Task: estimate the DFT-HSE06 result for tetragonal magnesium metaborate in I4̄.
Answer: computed minimum direct band gap 8.90 eV

Q: What does DFT-r2SCAN give for rhombohedral Ca₃ScAlSb₄ in R3c (ISPIN = 1)?
A: The mass density is 4.25 g/cm³ and the atomization energy per atom is 3.66 eV atom⁻¹.